[r2SCAN shifted to the HSE06 gap] KTlTiF6 (space group P312): ordinary refractive index at 589 nm = 1.59, index of refraction along c at a wavelength of 589 nm = 1.58
[r2SCAN+rVV10] Rb2KAmCl6 (space group R-3m): μ_Am = 5.71 μ_B
[r2SCAN] Ni12ZnSb3 (space group P4/mmm): total spin moment M_spin with spin–orbit coupling (SOC) = 1.08 μB per formula unit
[r2SCAN+rVV10] C10H11CoNO8 (space group P21): elastic stiffness C46 = 3.9 GPa